Calculated properties

[r2SCAN+D3(BJ)] ZnSiO3 [R3c]: mean electron effective mass = 0.35 m_e
[GGA-PBEsol] Ta2NbV3Mn6 [Cmmm], under biaxial strain of +3% in the (010) plane (remark: without LO-TO splitting): highest zone-center phonon frequency = 323 cm-1